Simulation summary

grain boundary diffusion of H along the Σ3(112)[1-10] symmetric tilt boundary of fcc Rh by RPBE (remark: the same calculation in r2SCAN missed its lab check) => energy of substitutional H relative to the lowest-energy H configuration there 1.26 eV, relative stability of the H interstitial (energy above the lowest-energy H state there) 0.00 eV